According to r²SCAN on HSE06 geometries, a nearest-neighbor Cu_i–Ca_Al pair in sapphire (Al2O3) (charge +1, spin 1/2, about C1 symmetry, nucleus: O with 4 Al at 1.89 to 2.09 Å and 1 Cu at 2.03 Å, 2.03 Å from the atom with the most spin) has an oxygen-17 quadrupole coupling constant (QCC) of 2.37 MHz and a N↑ − N↓ in the atom's Voronoi cell of 0.033 electrons.
At the r²SCAN+rVV10 level, the reaction Si-H + NH3 → Si-NH2 + H2 of one molecule with one Si-H bond in H12Si108 model of a-Si:H with 10% H (low-product site with a 1.51 Å Si–H bond, target Si bound to 1 H and 3 Si, leaving H bound to 1 Si) (remark: a learned potential made the glass; some cells of the glass have a lower form) shows a ZPVE contribution to the reactant-complex energy (w.r.t. the infinitely separated molecule and glass) of 0.06 eV and a change in zero-point energy on reaction, from the free gas and the empty glass to the reacted glass and the free by-product of -0.15 eV.
At the r²SCAN-D4/SMD//B3LYP-D4 level, the aqueous cleavage of the Si-O bond of SiF-O at a corner of the prism Si6O9, on the edge between its two triangles, whose other corners bear H (a cluster model of SiO2) by F⁻ (microsolvated by 3 extra waters, 1 mol/L etchant, associative route) (remark: this method missed its lab check) shows a relative Gibbs energy of the post-reaction complex (25 °C, separated reactants as zero) of -11.8 kJ mol⁻¹.
According to PBEsol (partly with r²SCAN force constants) + T-matrix and Boltzmann transport, a H_N center in β-Si3N4 (P63/m) (H_N on the 2c site (3-fold axis), q = -2, relaxed to H_i beside V_N, phonon–carrier scattering neglected, 1e20 cm^-3, directional average) (remark: the same calculation in r2SCAN missed its lab check on dopants that give free carriers; this method makes the pure crystal's conductivity far too high; rough, as an atom is too loosely held to be harmonic) has a LTC at 300 K with the defect modelled solely by its mass difference ΔM of 153 W/(m K).
According to HSE06-D3(BJ)//r²SCAN+rVV10, the etch step (*N)(*O)2Si(OH) + H2O(g) + H2O(g) → (*N)(*O)Si(OH)2 + *OH + H2O(g) (H2O breaking the Si-O back bond, with a second H2O as the proton's relay) on amorphous Si2N2O with 1.7 × 10¹⁴ NH2/cm², 3.4 × 10¹⁴ OH/cm² and 3.4 × 10¹⁴ NH/cm² (Si site with initial Si-O bond lengths of 1.62, 1.63 and 1.63 Å and Si-N of 1.71 Å, cleavage of the 1.63 Å bond, 1.18 nm² surface cell) (remark: r2SCAN+rVV10 missed its lab check on barriers; a better way to the gas may need less; its edge-sharing tetrahedra may be unusually reactive; one patch of a glass that a learned potential made; one site of one small amorphous model; the surface is metastable, as it has a lower form) has an effective activation energy Ea,eff (largest rise from any state to any subsequent state, desorption included) of 1.63 eV.
According to HSE06 ΔSCF, a Hf atom (bonded to 6 O at 2.00 to 2.19 Å; 2.4 Å from the defect's centre; 3.4 Å into the orthorhombic Hf0.5Zr0.5O2 from the interface) at an O vacancy (charge +2; 4.5 Å into the orthorhombic Hf0.5Zr0.5O2 from the interface) in a stack of orthorhombic Hf0.5Zr0.5O2(100) on amorphous SiO2 (remark: atoms' shifts narrowly missed their lab check; one small model of the interface; the alloy is an ordered stand-in; the frozen core made Hf's shifts 21% too large in test molecules) has a Hf 4f core-level shift relative to the same atom in the defect-free structure of 0.02 eV.
According to hybrid DFT (HSE06), Ti on Hf's site next to interstitial N in monoclinic HfO2 (P21/c) (net spin 0 μB at charge +3 and 1 μB at charge +2, in a metastable form at charge +2) (remark: it has rearranged away from the named sites; such energies were too low in their lab check) has a vertical emission energy for radiative electron capture at charge state +3 of 1.44 eV and a vertical defect-to-conduction-band transition energy, initial charge +2 of 3.58 eV.
According to hybrid DFT (HSE06), an N dangling bond (backed by two Si) near the interface of Si3N4 on GaN(1-100) (within non-crystalline Si3N4, 3.4 Å from interface no. 2) (remark: one site in one model; this method missed its lab check; includes rebonding) has a ΔQ (+1/0) of 5.7 amu^½ Å.
At the r²SCAN+rVV10 level, the reaction OH(surface) + 1/2 Br2(g) → Br(surface) + 1/2 O2(g) + 1/2 H2(g) on restructured, hydroxylated h-La2O3(0001) surface bearing OH, after OH-to-Br exchange at 2.5 sites per nm² (1.20 nm² supercell) (remark: not checked against measurements; a rebuilt layer, which a real surface needn't reach) shows an average reaction energy from zero to this coverage of 0.62 eV.
According to hybrid DFT (HSE06), a nearest-neighbor Vac_O–Ga_Ti pair in rutile (TiO2) (charge +2, spin 1/2, about C1 symmetry, nucleus: O with 2 Ti at 1.91 to 2.00 Å and 1 Ga at 1.96 Å, 2.67 Å from the atom with the most spin) has a principal component of A(¹⁷O) with the smallest absolute value of 0.02 MHz, an oxygen-17 hyperfine interaction tensor eigenvalue with the middle absolute value of 0.37 MHz, a ¹⁷O A-tensor eigenvalue of largest magnitude of -12.7 MHz and a core-polarization contribution to the ¹⁷O isotropic hyperfine coupling constant of 3.29 MHz.
According to HSE06 on r²SCAN geometries, Mn-doped 4H-SiC (P6₃mc, 3.0×10²¹ cm⁻³, 6.25% of Si sites substituted) (neutral dopant in a periodic supercell, quasi-cubic site with 4 C neighbors, undoped r2SCAN lattice parameters, 3m site symmetry, without SOC) (remark: not checked against measurements; another form is close in energy, and other methods may prefer it) has a calculated centroid of the second-lowest majority-spin Mn-d-derived gap state relative to E_VBM of 2.23 eV, a calculated bottom of the second-lowest majority-spin Mn d level in the gap (above the valence band edge) of 2.13 eV, a calculated top of the second-lowest majority-spin Mn d level in the gap (above the valence band edge) of 2.54 eV, a filling of the second majority-spin Mn d level in the gap, counted from the bottom of 0.0 % and a share on Mn of the second-lowest majority-spin Mn d level in the gap of 46 %.
At the DD-PBE0 on HSE06 geometries level, a nearest-neighbor Ti_Hf–La_Zr pair in Hf1 O4 Zr1 (Pc) (polar orthorhombic phase, Hf and Zr in alternate (001) planes, charge -2, spin 1/2, about C1 symmetry, nucleus: Ti with 7 O at 1.92 to 2.48 Å, part of the defect and with the most spin) shows a N↑ − N↓ in the atom's Voronoi cell of 0.893 electrons.
According to DFT (r2SCAN), a nearest-neighbor P_Si–Ga_Si pair in 4H-SiC (4H polytype, charge 0, on the Si site with 4 C at 1.89 to 1.90 Å and the Si site with 4 C at 1.88 to 1.89 Å, atom: Ga with 4 C at 1.99 to 2.03 Å, part of the defect) has a ground-state partial charge on gallium from Bader analysis of 1.25 e.
At the r²SCAN+rVV10 level, the reaction O-H* + SnMe4 → O-SnMe3* + CH4 (first ligand exchange) on α-cristobalite SiO2(101) with a single-silanol density of 4.9 nm⁻² (cell area 1.63 nm²) shows a saddle-point distance R(H···C) of the bond formed in the reaction of 1.27 Å, a saddle-point distance R(Sn···O) of the bond formed in the reaction of 2.77 Å, a TS bond length of the scissile O-H bond of 1.40 Å, a TS bond length of the scissile Sn-C bond of 2.39 Å and an imaginary wavenumber of the transition state (lower limit) of 709 cm⁻¹.
At the DFT (r2SCAN) level, a Be_i center in Ga1 N1 (charge +2, atom: Be with 3 N at 1.68 Å and 6 Ga at 2.26 to 2.60 Å, part of the defect) shows a ground-state partial charge on beryllium from Bader analysis of 1.68 e.
According to ωB97M-V/SMD//B3LYP-D4, the transition state in the aqueous oxidation of the Si-H bond of Si-H at a corner of a ten-atom cage cut from silicon and capped with H, as on a (111) face (a cluster model of silicon) by H2O2 with HCl (3 further explicit waters, etchant at 1 mol/L, its parts already together, one-step oxidation; at this point: Si-O forms, H-O forms, Si-H breaks, O-O breaks and 2 H transfers) (remark: probably too high, as this functional overestimates saddles with a long O-O bond) has a Wiberg bond index (WBI) for the Si-H bond to the departing group of 0.68, an IAO charge on the central Si atom of 0.07 e, a partial charge on the leaving hydrogen from intrinsic atomic orbital analysis of 0.00 e and a Wiberg bond index of the forming Si–O bond of 0.11.
At the r²SCAN on HSE06 geometries level, a Ni_Ti center in tetragonal SrTiO3 (I4/mcm) (charge -2, spin 1, about C4h symmetry, nucleus: Ti with 6 O at 1.82 to 2.05 Å, 3.85 Å from the atom with the most spin, mean of 6 alike) (remark: hardly checked against measurements for such a metal; some of the distortion may be the host's own; in a test radical the isotropic part was over 25% off the all-electron value) shows an isotropic part of the ⁴⁷Ti hyperfine tensor of -2.92 MHz and a ⁴⁷Ti anisotropic hyperfine coupling b (A∥ = a + 2b) of -0.38 MHz.
According to DFT (r2SCAN), an O atom (bonded to 2 In and 2 Ga; 2.85 Å from the defect) at an O vacancy (charge +2; the missing O was bonded to 3 In and 1 Ga; nearest metals In at 2.4 Å, In at 2.4 Å, Ga at 2.5 Å, In at 2.6 Å and Ga at 3.1 Å) in amorphous In-Ga-O with In:Ga = 1:1 (remark: such values missed their lab check; a learned potential made the glass; includes a lasting rearrangement of the glass) has a ¹⁷O quadrupolar coupling constant C_Q of 1.89 MHz and an electric-field-gradient (EFG) asymmetry η of 0.14.
At the PBEsol ΔSCF on r²SCAN+rVV10 geometries level, a Mo atom (in ClMoO2; bonded to 2 O and Cl, and to 2 O of the surface) of reacted MoO2Cl2 (split into ClMoO2 (on O and Y) and Cl (on Y)) on hydroxylated (111) surface of bixbyite-type Y2O3 with a bridging OH coverage of 3.1 nm⁻² (areal coverage of 0.52 per square nanometer) (remark: not checked against measurements; other products may be lower; less sure, as electrons probably drifted into a level that the hole pulls down; less sure for a transition metal in a compound) shows a binding-energy shift ΔEB of the Mo 3d5/2 level from that of Mo bound to 2 O and 2 Cl in gaseous MoO2Cl2 of -3.58 eV.
According to r²SCAN on HSE06 geometries, a nearest-neighbor H_i–O_As pair in As1 Ga1 (charge +1, spin 1/2, about Cs symmetry, nucleus: Ga with 1 H at 2.26 Å and 3 As at 2.43 to 2.45 Å, with the most spin) (remark: this charge is never the stable one) has a N↑ − N↓ in the atom's Voronoi cell of 0.290 electrons.
According to TASK, gallium vacancy in the vicinity of the interface between a pseudomorphic Al0.5Ga0.5N layer and GaN(0001) (interface 2: N-polar GaN(000-1) against Al0.5Ga0.5N, site 1.6 Å into GaN with 4 N neighbours) (remark: one site in one model; one charge is only metastable; the defect moves or rebonds away from this site; not converged with the cell's size; the same calculation in HSE06 missed its lab check) has a (+4/+3) charge transition level above the VBM of GaN of -0.53 eV.
According to DFT (r2SCAN), an O atom (bonded to 3 Ga; 4.00 Å from the defect) at interstitial H (charge -1; as a hydroxyl; nearest metals Ga at 2.4 Å, Ga at 2.4 Å, Ga at 2.7 Å, Zn at 2.8 Å and Ga at 3.1 Å) in amorphous Ga-Zn oxide (Ga:Zn = 2:1) (remark: such values missed their lab check; a learned potential made the glass; metals trap two of the electrons; includes a lasting rearrangement of the glass) has a ¹⁷O quadrupolar coupling constant C_Q of 5.85 MHz and an electric-field-gradient (EFG) asymmetry η of 0.37.
According to harmonic transition-state theory on r²SCAN+rVV10//rev-vdW-DF2, H elimination from adsorbed Si2H6 to adsorbed SiH3SiH2 on Si-terminated PtSi(011) (lattice axes b < a < c) carrying 5.1 F/nm² (supercell area of 1.58 nm²) (remark: the same calculation in rev-vdW-DF2 missed its lab check on clean surfaces' barriers) has a base-10 logarithm of the per-site reverse rate constant in s⁻¹ at 300 °C and unit coverages of 9.9.
At the DFT (PBEsol) level, Ar at the Cu/TiN coincidence phase boundary with (111) planes facing each other and N-terminated TiN (one impurity atom per 0.66 nm², near-coincidence match of 4:3 surface cells, in-plane rotation 30°, misfit accommodated by straining TiN -2.4% and -2.4%) (remark: the same calculation in r2SCAN missed its lab check; an idealized interface, with no sites tried inside the TiN) shows a Rice-Wang strengthening energy per solute atom (positive = strengthening, negative = embrittling), solute remaining on the TiN surface of -5.21 eV.